compound; space group; case; theory; remark; result
a-Al2O3 with a surface OH coverage of 7.2 per nm²; -; "WCl5 adsorbed on a full inhibitor layer of aniline (bound by aniline + OH* → C6H6N* + H2O; 4.5 per nm²), supercell area 1.11 nm², p_gas = 10 Pa"; transition-state theory on HSE06-D3(BJ)//r2SCAN+rVV10; "not checked against measurements; its electronic state is in doubt; one patch of a glass that a learned potential made; the slab has a lower form; with estimated vibrations"; log10(equilibrium coverage) of the molecularly adsorbed species at 400 °C, as a fraction of sites and with reactions neglected -10.0
gaseous pentaethoxoniobium (Nb(OEt)5); -; Nb atom (bonded to 5 O), free molecule; HSE06 ΔSCF on r2SCAN+rVV10 geometries; "its lab check passed, but lacked some of these elements; its calibration, in a metal, may not carry over; less sure for a transition metal in a compound"; Nb 3d5/2 ionization potential (IP, relative to vacuum, aligned to one experimental line) 212.22 eV
unimolecular decomposition of SiOI(g) to SiI(g) and O(g); -; -; PBE0-D3(BJ)//ωB97X-D3(BJ); not checked against measurements; 0 K bond dissociation energy 5.51 eV
(0001) surface of β-Si3N4 with 6.0 OH and 6.0 NH groups per square nanometre; -; acetylacetone (enol) adsorbed, 1.50 nm² of surface per supercell; r2SCAN+rVV10; the slab has a lower form; "supercell dipole moment change due to adsorption, positive when the positive end points to the vacuum 0.69 e Å; zero-point correction to the adsorption energy, ΔE_ZPE 0.04 eV; ΔS_ads^harm at 250 °C, 1 bar -172 J/(mol K)"
bare W(110); -; "reaction HfCp(NMe2)3 → Hf(C5H5)(NMe2)2* + NMe2* (HfCp(NMe2)3 = (cyclopentadienyl)tris(dimethylamido)hafnium) at a full inhibitor layer of octylphosphonic acid (bound by OctPO3H2 → PC8H18O3* + ½ H2; 5.4 per nm²), less one molecule per cell,, 1.48 nm² cell"; rev-vdW-DF2//r2SCAN+rVV10; "not checked against measurements; a surface atom is drawn up, over an unknown barrier; from a constrained structure, not a true saddle; the inhibitors move aside, over an unknown barrier; the reference layer relaxed to a lower form"; "transition-state energy relative to the separated reactants 8.95 eV; reaction barrier from the adsorbed state 9.57 eV; change in transition-state energy due to the inhibitor (inhibited − uninhibited, most favorable site on each) 11.33 eV"
gas-phase dissociative ionization e⁻ + AlCl(OEt) → AlCl⁺ + OEt + 2 e⁻; -; -; ωB97M-V//ωB97X-D3(BJ); "not checked against measurements; a structure keeps a stray imaginary mode"; thermodynamic threshold energy at 0 K 11.84 eV
a-GaZnO (Ga:Zn = 1:2); -; "Zn atom (bonded to 4 O; 3.69 Å from the defect) at an O vacancy (charge 0; the missing O was bonded to 4 Zn; nearest metals Zn at 1.5 Å, Zn at 1.5 Å, Zn at 1.8 Å, Ga at 2.9 Å and Zn at 3.0 Å)"; LAK on r2SCAN geometries; "such values missed their lab check; a learned potential made the glass; the sign means little, as η is near 1"; ⁶⁷Zn quadrupolar coupling constant C_Q 22.8 MHz
ZnF2 (bulk); P42/mnm; etch reaction ZnF2(s) + 2 pyridine(g) → ZnF2(py)2(g) (py = pyridine); r2SCAN+rVV10; -; total reaction energy per atom removed 0.66 eV
RuAl; No. 221; randomly distributed substitutional Mo on Al sites, c = 11.8/100 per lattice site, or 24% relative to Al sites only; r2SCAN on PBEsol geometries; -; "approximate relative contribution of ruthenium to the PDOS at EF 86 %; approximate relative contribution of aluminum to the PDOS at EF 1 %; approximate relative contribution of molybdenum to the PDOS at EF 14 %"
the gas-phase dissociative ionization e⁻ + Ni(CO)3(N2) → Ni(CO)3 + N2⁺ + 2 e⁻; -; -; r2SCAN-D4//ωB97X-D3(BJ); not checked against measurements; thermodynamic threshold energy at 0 K 16.05 eV
CH2CNCH2* dissociation to CH2NCCH* + H* on the NiSi(111) surface exposing both Ni and Si; -; -; rev-vdW-DF2; "not checked against measurements; the surface itself rearranges"; energy change of the surface reaction, each species adsorbed on its own -0.10 eV
4H-SiC; No. 186; Pt_i, net spin moment: 1 μB for charge +1, 0 μB for charge 0; HSE06; -; "(0/+) level relative to the valence band maximum 1.05 eV; (0/+) level's depth below the conduction band minimum 2.09 eV"
gas-phase ligand exchange Cu(iPr-amd) + Zn(C2H5)2 → Cu(C2H5) + Zn(iPr-amd)(C2H5); -; iPr-amd: N,N'-diisopropylacetamidinate; r2SCAN-D4//ωB97X-D3(BJ); not checked against measurements; heat of reaction ΔH at 298 K -42.6 kJ/mol
CH2CHC(O)CHCC/Rh(211) adsorption system; -; -; rev-vdW-DF2; -; "net QTAIM charge on the adsorbate -0.95 e; work-function difference between the surface with and without the adsorbate, one adsorbate per 1.07 nm² -0.49 eV; highest-frequency harmonic mode of the adsorbate 3085 cm⁻¹"
unimolecular decomposition of PH(SiH3)(g) to P(SiH3)(g) and H(g); -; -; PBE0-D3(BJ)//ωB97X-D3(BJ); not checked against measurements; 0 K bond dissociation energy 3.17 eV
CH2NH2* → CH2* + NH2* on Al/Sc-terminated Al3Sc(111); -; -; RPBE//rev-vdW-DF2; -; ETS − EIS, with the adsorbed reactant as initial state 1.22 eV
unimolecular decomposition of RuH2(PF3)2(g) to RuH(PF3)2(g) and H(g); -; -; r2SCAN-D4//ωB97X-D3(BJ); not checked against measurements; 0 K bond dissociation energy 2.87 eV
clean anatase TiO2(101) surface; -; ordered monolayer of the carboxylic acid C7H6O2 (R-COOH → RCOO* + H*, R = phenyl, H* on a surface anion); BEEF-vdW on rev-vdW-DF2 geometries; "this kind of calculation missed its lab check; at one density or more, protons moved, so the layer isn't quite the equation's product"; packing density with the lowest energy per molecule among 2.58, 3.45 and 5.17 3.45 molecules/nm²
bare Cu(111); -; "reaction CoCp2 → C10H9Co* + H* (by C-H scission; CoCp2 = bis(cyclopentadienyl)cobalt) at a full inhibitor layer of aniline (bound by aniline → C6H6N* + ½ H2; 5.4 per nm²), 1.48 nm² cell, gas at 10 Pa"; transition-state theory on rev-vdW-DF2//r2SCAN+rVV10; "not checked against measurements; a structure isn't fully relaxed; a surface atom is drawn up, over an unknown barrier; from a constrained structure, not a true saddle; the final products' energy is unknown; with estimated vibrations"; "log10 of the site-normalised net rate (s⁻¹) at 150 °C, parallel reactions not considered -27.0; log10 of the site-normalised net rate (s⁻¹) at 250 °C, parallel reactions not considered -22.1; log10 of the site-normalised net rate (s⁻¹) at 350 °C, parallel reactions not considered -18.7"
all-amorphous HfO2-on-InGa3Zn2O8 stack; -; "Zn atom (bonded to 4 O at 1.88 to 2.13 Å; 2.2 Å from the defect's centre; 4.3 Å into the amorphous InGa3Zn2O8 from the interface) at an O vacancy (charge +2; 2.5 Å into the amorphous InGa3Zn2O8 from the interface) in a stack"; r2SCAN ΔSCF on HSE06 geometries; "atoms' shifts narrowly missed their lab check; one small model of the interface; includes a wider rearrangement of the stack"; Zn 2p core-level shift (CLS) referenced to the same atom in the defect-free cell 1.01 eV
the gas-phase reaction CH2NCCH → CH2N + CHC; -; -; ωB97M-V//PBE0-D3(BJ); not checked against measurements; ΔH_rxn at 298 K 457.6 kJ/mol
SiHBr3(ads) → SiHBr2(ads) + Br(ads) on Si-terminated tetragonal MoSi2(112); -; -; harmonic transition-state theory on r2SCAN+rVV10//rev-vdW-DF2; the same calculation in rev-vdW-DF2 missed its lab check on barriers; "log10 k_fwd (s⁻¹) at 200 °C 8.0; log10 k_fwd (s⁻¹) at 300 °C 8.8; log10 k_fwd (s⁻¹) at 400 °C 9.3; log₁₀(k_−1/s⁻¹), reverse step, per site with θ = 1 for each reacting adsorbate, T = 300 °C -5.0; reactive sticking coefficient at 300 °C (log10) -3.8"
formation of WCl5(g) from 1/2 W2Cl10(s); -; 1-formula-unit primitive cell of a hypothetical P-1 molecular crystal, packed as in the analogous Mo compound; r2SCAN+rVV10//rev-vdW-DF2; "the same calculation in rev-vdW-DF2 missed its lab check on differences between like compounds; the crystal's electronic state is unsure"; "static sublimation energy without vibrational contributions 105.9 kJ/mol; molar enthalpy of sublimation at T = 298 K 100.9 kJ/mol"
OH-terminated amorphous SiO2 (4.1 OH nm⁻²); -; "band of the bend of OH bonded to Si (mixed with the Si-O stretch of OH bonded to Si; motion of the slab's own bonds; the higher in wavenumber of 2 such; one mode per cell) at the reacting site before the step O-H* + O-Hf(NEtMe)3* → (O)2Hf(NEtMe)2* + HNEtMe (earlier: Hf(NEtMe)4 binds at O-H and loses NEtMe as HNEtMe), computational cell 1.5 nm² in area"; PBEsol; "such values missed their lab check in r2SCAN+rVV10; one small patch, and a learned potential made the glass"; wave number (harmonic) 1056 cm⁻¹
step Co(CH3N(CH3)CH2CHN(CH3)CH3)* → Co* + CH3N(CH3)CH2CHN(CH3)CH3* on the Al/Co-terminated CoAl(110) surface; -; -; harmonic transition-state theory on r2SCAN+rVV10//rev-vdW-DF2; "the same calculation in rev-vdW-DF2 missed its lab check on barriers; the energy of spin polarization is rev-vdW-DF2's; the program warned about an electronic state; may be too high, as its change with spin is borrowed; the slab's lower magnetic state isn't used"; log₁₀(k_−1/s⁻¹), reverse step, per site with θ = 1 for each reacting adsorbate, T = 300 °C 2.6
TaC; No. 225; randomly distributed substitutional O on C sites, c = 12.0/100 per lattice site, or 24% relative to C sites only; r2SCAN on PBEsol geometries; -; "approximate relative contribution of tantalum to the PDOS at EF 88 %; approximate relative contribution of carbon to the PDOS at EF 8 %; approximate relative contribution of oxygen to the PDOS at EF 4 %"
wurtzite ZnO; No. 186; Cr_Zn; r2SCAN; -; "Bader charge of the Cr atom in charge state +2 1.99 e; Bader charge of the Cr atom in charge state +1 1.79 e"
tetragonal (P42/nmc) ZrO2 with Er on 18.8% of the cation sites and compensating vacancies on 4.69% of the O sites; -; stress-free, one quasi-random Zr26Er6O61 cell; r2SCAN+rVV10; "not checked against measurements; nearer to cubic than to tetragonal"; "shortest pseudocubic lattice parameter 5.135 Å; second-longest pseudocubic lattice parameter 5.137 Å; length of the longest pseudocubic cell edge 5.142 Å"
hydroxylated monoclinic HfO2(-111) with terminal and bridging OH densities of 2.3 and 2.3 nm⁻² respectively; -; "band of the bend of OH bonded to two Hf and Mo (the higher in wavenumber of 2 such; one mode per cell) at the reacting site after the step Mo(CO)6 → Mo(CO)5* + CO, computational cell 1.3 nm² in area"; PBEsol; "such values missed their lab check in r2SCAN+rVV10; the product may have lower forms"; wave number (harmonic) 1299 cm⁻¹
wz-GaN with a cation-site Y concentration of 16.7%; -; uniform switching path through layered-hexagonal, (0001) film, ε_biax = +3%, one quasirandom Ga40Y8N48 cell; r2SCAN+rVV10; -; "spontaneous polarization Ps (half the switched charge along c) 107.2 μC cm⁻²; mean distance moved by the anions relative to the cations 1.093 Å; path-averaged Z* per anion -3.11 e"
the gas-phase dissociative ionization e⁻ + ZnH(NMe2) → Zn(NMe2)⁺ + H + 2 e⁻; -; -; ωB97M-V//ωB97X-D3(BJ); not checked against measurements; thermodynamic threshold energy at 0 K 10.79 eV
bare W(110) versus amorphous Si3N4 with 4.3 NH2 and 4.3 NH per nm²; -; "initial uptake of bis(tert-butylimido)bis(dimethylamido)molybdenum after the inhibitor bis(dimethylamino)dimethylsilane (100 Pa; a layer with a one-molecule gap in each cell wherever it stays), precursor at 10 Pa"; transition-state theory on optB88-vdW//r2SCAN+rVV10 (no better than guessing on published processes); "r2SCAN+rVV10 missed its lab check on sticking probabilities; first steps on ideal surfaces, not a film's selectivity; one patch of a glass that a learned potential made; the slab has a lower form; this approach missed its lab check on selectivity; uptake on W(110) may be too high"; "log10(R_W(110)/R_Si3N4) for uptake at 150 °C 2.8; log10(R_W(110)/R_Si3N4) for uptake at 250 °C 4.0; log10(R_W(110)/R_Si3N4) for uptake at 350 °C 4.8"